* Cu (Fm3̄m), (111) cleavage through a layer of substitutional Al on Cu sites, 2.01 Al per nm² or 1 per 9 primitive cells of the plane, neutral cell, cut between atomic planes 2.06 Å apart: RPBE on rescaled r2SCAN geometries (remark: the same calculation in r2SCAN missed its lab check) segregation energy per Al atom from the bulk to the relaxed fracture surface (negative for an embrittler) -0.04 eV, relative shift of the relaxed separation work from the pure-crystal value -0.5 %